ωB97M-V//PBE0-D3(BJ) run on the gas-phase reaction TeHMe → TeMe + H (remark: spin-orbit coupling is treated only roughly) finished: bond dissociation enthalpy (BDE) at 298 K = 262.4 kJ mol⁻¹, Gibbs free energy of reaction at 298 K and 1 bar = 233 kJ mol⁻¹, Gibbs free energy of reaction at 500 K and 1 bar = 212 kJ mol⁻¹, Gibbs free energy of reaction at 700 K and 1 bar = 191 kJ mol⁻¹